Computed values

Within PW6B95-D3(BJ)//ωB97X-D3(BJ), the oxidative addition reaction CoH(PF3)3 + CH4 → CoH2(CH3)(PF3)3 in the gas phase (remark: the same calculation in ωB97M-V missed its lab check on transition metals' reaction enthalpies; the path may end in a higher isomer of the product) is found to have an enthalpy of reaction at 298 K of 27.4 kJ mol⁻¹. Within r²SCAN, an O atom (bonded to 2 In and 2 Zn; 2.94 Å from the defect) at an O vacancy with one H 4.1 Å away (charge -1; as H on metal; the missing O was bonded to 3 In and 1 Ga; the metals nearest to the vacant site are In at 1.6 Å, In at 1.7 Å, In at 2.5 Å, In at 3.3 Å and In at 3.4 Å) in amorphous multicomponent oxide with In, Ga and Zn cations in a mole ratio of 4:1:1 (remark: not checked against measurements; a learned potential made the glass; it may ionize in a larger cell; metals trap two of the electrons, and in HSE06 such forms are almost never as stable as charge +1; without the cell's charged background, about 0.2 eV higher per unit of positive charge; with the core hole its sign may differ) is found to have an initial-state O 1s binding energy relative to the average for oxygen in the defect-free film of -0.23 eV and a ΔEB(O 1s, initial state) with respect to the same site in the defect-free cell of -0.20 eV. The reaction SiH2Cl2(g) + NH2* → NH(SiH2Cl)* + HCl(g) (exchange with a surface group; the two bonds swap partners) at a surface Ga atom on otherwise clean GaN(10-10) surface (neighbouring N site occupied by H, cell area 1.32 nm²) was studied in RPBE//r2SCAN+rVV10 (remark: not checked against measurements; a barrierless path may exist; a lower path may exist), where its activation energy from an intermediate equals 1.32 eV, its transition-state energy relative to the separated reactants equals 0.23 eV, its reverse activation energy from an intermediate equals 0.99 eV and its overall energy barrier including desorption (largest rise from any state to a later one) equals 1.32 eV. a ligand-exchange intermediate for RhCl(PF3)2(g) + SiH(CH3)3(g) → RhH(PF3)2(g) + SiCl(CH3)3(g) (S = 0, its only reacting bonds being the original Rh–Cl and the newly formed Rh–H) was studied in ωB97X-D3(BJ), where its S_rel (298 K, 1 bar, separated reactants as zero) equals -180.9 J/(mol K), its Rh···Si separation in the additional bonding contact between the reactants equals 2.34 Å, its Mayer bond index of the additional Rh–Si bond joining the two reactants equals 0.86 and its sum of Hirshfeld charges on the atoms of the first reactant equals -0.01 e. W at the Ir/TaN coincidence phase boundary, (111) plane of Ir against the N-terminated (0001) plane of WC-type TaN (areal solute density 1/1.02 nm⁻², commensurate 16:13 surface cells, θ = 13.9°, ε(TaN) = 2.7%, 2.7%) was studied in RPBE (remark: the same calculation in r2SCAN missed its lab check; an idealized interface, with no sites tried inside the TaN; the fracture surfaces are metastable), where its change in ideal work of separation per segregant atom, Rice-Wang thermodynamic model, segregant on the TaN fracture surface (negative if embrittling) equals 1.41 eV. Within HSE06, polar orthorhombic (Pca21) ZrO2 with Al on 6.25% of the cation sites and Cl on 3.12% of the anion sites (zero external stress, one Zr30Al2O62Cl2 SQS supercell, one domain, index 1 for the long axis and 3 for the polar axis, pointing along P relative to fluorite) (remark: not checked against measurements) is found to have a second-order elastic constant C44 of 80 GPa, a second-order elastic constant C55 of 43 GPa and a second-order elastic constant C66 of 91 GPa. Within r2SCAN+rVV10, the removal of one surface atom as IrO2(g) on O adsorbed on clean Ir(111), coverage 5.2 nm⁻² (surface unit cell of 0.76 nm²) (remark: not checked against measurements; an upper bound) is found to have a lowest-energy removal cost among the sites examined, any ligands taken off the surface of 7.12 eV. the gas-phase formation of ZrBrCl3 and HCl from ZrCl4 and HBr by protonolysis was studied in transition-state theory with Eckart tunneling on ωB97M-V//ωB97X-D3(BJ) (remark: this method missed its lab check on rates), where its log10 k_HPL at 100 °C (k in cm³/molecule/s) equals -16.9, its log10 k_HPL at 200 °C (k in cm³/molecule/s) equals -16.0, its log10 k_HPL at 300 °C (k in cm³/molecule/s) equals -15.4 and its log10 k_HPL at 400 °C (k in cm³/molecule/s) equals -14.9. Within HSE06 on r2SCAN geometries, Ge (Fd-3m) with Zn on 1.56% of the Ge sites (6.8×10²⁰ cm⁻³) (periodic array of neutral dopants, at the undoped r2SCAN lattice, no spin-orbit coupling, conduction band edge taken at L) (remark: not checked against measurements) is found to have a ΔEV on doping (host-core aligned) of 0.244 eV, a VBM spectral weight of 90 %, a percentage contribution of zinc to the valence band maximum (VBM) of 3.6 %, a doping-induced conduction band edge shift (aligned at the host cores) of 0.083 eV, a spectral weight PKm(k) of the conduction band edge state of 95 % and a projection of the CBM state onto Zn of 0.5 %. The band of the C-C stretch of CH3 bonded to C (mixed with the wag of CH2 bonded to C and Ru; rock of CH2 bonded to C and Ru; the higher in wavenumber of 2 such; one mode per cell) at the reacting site after the step Ru(dmbd)(CO)3 → Ru(dmbd)(CO)2* + CO* (dmbd = 2,3-dimethylbutadiene) on clean W(110) (1.1 nm² supercell) was studied in r2SCAN+rVV10 (remark: such values missed their lab check in r2SCAN+rVV10; the product may have lower forms), where its harmonic vibrational wavenumber ν̃ equals 905 cm⁻¹. Within r²SCAN, a Zn atom (bonded to 4 O; to 5 O without the defect; 2.18 Å from the defect) at an O vacancy with one H 3.1 Å away (charge -1; as H on metal; the missing O was bonded to 1 In, 1 Ga and 2 Zn; the metals nearest to the vacant site are In at 1.7 Å, In at 2.1 Å, Zn at 2.2 Å, Ga at 2.7 Å and Zn at 3.2 Å) in amorphous multicomponent oxide with In, Ga and Zn cations in a mole ratio of 1:1:2 (remark: such values missed their lab check; a learned potential made the glass; metals trap two of the electrons, and in HSE06 such forms are almost never as stable as charge +1; includes a lasting rearrangement of the glass) is found to have a C_Q(⁶⁷Zn) of 42.6 MHz and a quadrupolar asymmetry parameter ηQ of 0.15. Within PBEsol ΔSCF on r2SCAN+rVV10 geometries, a C atom (in C2H6N; bonded to 3 H and N, and to La of the surface; C-N 1.47 Å, C-surface La 3.06 Å) of the adsorbed product of the step Hf(NMe2)4 → Hf(NMe2)3* + NMe2* on pristine hexagonal La2O3(0001) (areal coverage of 0.83 per square nanometer) (remark: not checked against measurements; the product may have lower forms; a little less sure, as it converged slowly) is found to have a C 1s binding-energy shift relative to gas-phase Hf(NMe2)4 (C bonded to 3 H and N), averaged over 8 atoms of this kind of -1.14 eV. An In atom (with a share of the trapped electrons; neighbours O at 2.10, 2.16 and 2.29 Å; nearest metal In at 2.99 Å; 2.49 Å from the defect) at interstitial H (charge -1; as a hydroxyl; nearest metals In at 2.5 Å, In at 2.6 Å, Ga at 2.6 Å, In at 2.6 Å and In at 2.8 Å) in amorphous multicomponent oxide with In, Ga and Zn cations in a mole ratio of 3:2:1 was studied in HSE06 on r2SCAN geometries (remark: such values missed their lab check, which had only other elements; a learned potential made the glass; it may ionize in a larger cell; metals trap two of the electrons, and in HSE06 such forms are almost never as stable as charge +1), where its C_Q (e²qQ/h) of ¹¹⁵In equals 346 MHz and its quadrupolar asymmetry parameter ηQ equals 0.50. Within r2SCAN on HSE06 geometries, the Hf_{Si}–Sn_{Si} center in alpha-quartz SiO2 (space group P3221) (charge +1, spin 1/2, about C1 symmetry, nucleus: Sn with 4 O at 1.90 to 2.01 Å, part of the defect, 2.01 Å from the atom with the most spin) is found to have a spin density integrated over the atom's Voronoi cell of -0.009 electrons. the surface step Zr(CH3)I3* → ZrI3* + CH3* on Al-terminated ZrAl3(110) with the D0₂₃ structure was studied in RPBE//rev-vdW-DF2 (remark: this method puts whole depositions too far uphill), where its reaction energy for separately adsorbed reactants and products equals 0.03 eV. Within r²SCAN, heavily doped BP (F-43m) with 1.56% substitution of B by Ge ([Ge] = 6.7×10²⁰ cm⁻³) (neutral dopants in a periodic supercell, undoped r2SCAN lattice parameters, without SOC) (remark: not checked against measurements) is found to have an EF relative to the CB edge of 0.176 eV. The F_{O}–Nb_{Zr} center in m-ZrO2 (charge +1, spin 1/2, on the O site with 3 Zr at a mean 2.09 Å, about C1 symmetry, nucleus: Zr with 7 O at 2.05 to 2.31 Å, 3.5 Å from the atom with the most spin) was studied in HSE06 (remark: hardly checked against measurements for such a metal; the isotropic part is numerically unsure by about 3 MHz; the isotropic part lacks core polarization), where its ⁹¹Zr Fermi contact term A_iso equals -4.90 MHz. A surface Hf atom (bonded to 7 O; 1.6 Å below the adsorbate-free surface's top heavy atom) beside intact adsorbed GeCl4 on hydroxylated monoclinic HfO2(-111), with 2.3 terminal OH and 2.3 bridging OH per nm² (coverage 0.76 per nm²) was studied in PBEsol ΔSCF on r2SCAN+rVV10 geometries (remark: its lab check passed, but had no case like this; its calibration, in a metal, may not carry over; at best metastable, as a reacted form is lower; less sure for a transition metal in a compound), where its Hf 4f7/2 binding energy (referenced to the vacuum level of the adsorbate-free surface, calibrated to one measured line) equals 21.20 eV. A Ga atom (bonded to 4 O; 2.80 Å from the defect) at an O vacancy holding two H (charge 0; as two H on metals; the missing O was bonded to 1 Ga and 3 Zn; nearest metals Ga at 1.6 Å, Zn at 2.1 Å, Zn at 2.2 Å, Zn at 3.0 Å and Zn at 3.5 Å) in amorphous Ga-Zn oxide (Ga:Zn = 1:5) was studied in LAK on r2SCAN geometries (remark: such values missed their lab check; a learned potential made the glass; includes a lasting rearrangement of the glass), where its gallium-71 quadrupolar coupling C_Q equals -18.1 MHz. the reaction RuCp2* + H* → Ru(Cp)* + CpH* on Ru(10-15) was studied in harmonic transition-state theory on rev-vdW-DF2 (remark: this method missed its lab check on barriers; an adsorbate's ring lies on the surface, and has nearly left its metal; only an estimate, as no saddle converged), where its log10 of the reverse rate constant in s⁻¹ at 300 °C, per site at unit coverages equals -7.9. Within HSE06 on r2SCAN geometries, In_Si at an a-type edge threading dislocation in SiC (space group P63mc) (4H polytype, b = 1/3⟨11-20⟩, line direction [0001], slip plane (1-100), lowest-energy core found, defect spacing 10.1 Å along the line) (remark: not checked against measurements) is found to have a lowest-formation-energy charge state in the dislocation core, EF at midgap of -1 e, a most stable charge state in the bulk with the Fermi level at mid-gap of -1 e, a Fermi level above the bulk VBM at which the defect at the core changes between charge states 0 and -1 of 1.35 eV and a bulk defect level (0/-1) above Ev of 0.35 eV. Within r2SCAN+rVV10, Sr-Ge co-doped wurtzite AlN with 25% Sr and 25% Ge on the cation sites (fully relaxed, single Al24Sr12Ge12N48 SQS) (remark: not checked against measurements) is found to have an a of 3.341 Å and a c-axis lattice constant of 5.255 Å. Within LAK on r2SCAN geometries, an In atom (with a share of the trapped electrons; neighbours O at 2.07, 2.12 and 2.17 Å; nearest metal In at 2.77 Å; 1.47 Å from the defect) at an O vacancy with one H 2.6 Å away (charge -1; as H on metal; the missing O was bonded to 3 In; the metals nearest to the vacant site are In at 1.5 Å, In at 2.0 Å, In at 2.3 Å, Ga at 3.1 Å and Zn at 3.2 Å) in amorphous multicomponent oxide with In, Ga and Zn cations in a mole ratio of 2:3:1 (remark: such values missed their lab check, which had only other elements; a learned potential made the glass; metals trap two of the electrons, and in HSE06 such forms are almost never as stable as charge +1) is found to have a C_Q (e²qQ/h) of ¹¹⁵In of -231 MHz and a quadrupolar asymmetry parameter ηQ of 0.28. Within r2SCAN+rVV10, a surface Si atom (bonded to 3 Si, and to C of the adsorbate; 2.0 Å below the adsorbate-free surface's top heavy atom) beside reacted AlMe2(OiPr) (split into C4H10AlClO (with Cl from the slab, with no bond to the surface) and CH3 (on Si)) on Cl-terminated Si(111) (one Cl per top-layer Si atom) (areal coverage of 0.87 per square nanometer) (remark: other products may be lower) is found to have a length of the shortest silicon–silicon bond of 2.35 Å, a length of the longest silicon–silicon bond of 2.36 Å and a Si–C(ads) bond length of 1.88 Å. Within HISS, Na on Al's site in wurtzite AlN (space group P63mc) (net spin 3 μB at charge +1 and 2 μB at charge 0) (remark: the spin is unsure; such values missed their lab check) is found to have a FWHM at 0 K of the luminescence from electron capture by a centre of charge +1 of 0.55 eV. Within r²SCAN, Ce-doped InGaZnO4 (R3m, 6.25% of Ga sites, 7.7×10²⁰ cm⁻³) (periodically doped crystal with unmixed Ga and Zn layers, dopants neutral, r2SCAN cell kept as before doping) (remark: not checked against measurements) is found to have an average linear lattice strain if the cell were allowed to relax of 0.471 %, a fractional change in the c lattice constant if the supercell were relaxed of 0.446 %, a stress-free strain perpendicular to c of 0.484 %, a linear lattice strain per unit dopant concentration of 6.15 Å³ and a calculated Eg(strained) − Eg(unstrained) for the dopant-induced lattice strain alone of -0.054 eV. Interstitial Pt in zinc-blende GaAs (space group F-43m) (charge +1, spin 1/2, about C1 symmetry, nucleus: As with 1 Pt at 2.36 Å and 3 Ga at 2.44 to 2.75 Å, with the most spin) was studied in r2SCAN on HSE06 geometries, where its eQV_zz/h at the ⁷⁵As nucleus equals 68.8 MHz and its spin density integrated over the atom's Voronoi cell equals 0.384 electrons. Decohesion at a (111) layer of interstitial hydrogen atoms in Rh (space group Fm-3m) (H coverage of the plane 31.98 atoms nm⁻² or 2 per primitive 1×1 cell, no net cell charge, cleavage through a 2.19 Å interlayer gap) was studied in RPBE on rescaled r2SCAN geometries (remark: not checked against measurements; the guests' form in the crystal is probably only metastable), where its Griffith work of fracture after relaxation (both fracture surfaces together) equals 0.219 J/m². Within RPBE//rev-vdW-DF2, the reaction Al(N(CH3)2)2(Me-amd)* → Al(N(CH3)2)2* + Me-amd* on Al/Cu-terminated η2-CuAl(001) (axes b < c < a) (Me-amd: N,N'-dimethylacetamidinate) (remark: the barrier may be too low, as DFT didn't follow the whole path) is found to have a forward barrier Ea,fwd, referenced to the adsorbed reactant of 0.79 eV and a transition-state level on the energy profile, with the gas-phase reactant as zero of -0.09 eV. The reaction Cl* + AlMe2* → AlMe2Cl (ligand's removal by a reducing agent's fragment; following AlMe2Cl → AlMe2* + Cl*; the grafted Al is bonded to four Ta of the surface) on clean Ta(110) (surface cell area 1.23 nm²) was studied in r2SCAN+rVV10 (remark: not checked against measurements; no saddle was found; the starting surface has a lower form), where its activation barrier equals 3.29 eV. Within binary-encounter-Bethe (BEB) theory on Hartree-Fock orbitals with an ωB97M-V threshold, gaseous HfCl3(OSiH3) (name: trichloro(siloxo)hafnium) (remark: not checked against measurements) is found to have an electron-impact ionization rate constant (Maxwellian EEDF, Te = 2 eV) of 2.2e-16 m³/s. Within r2SCAN+rVV10, a single C adatom on Nb(100) (remark: this method missed its lab check on barriers) is found to have a hopping barrier along the easiest diffusion direction of 1.896 eV.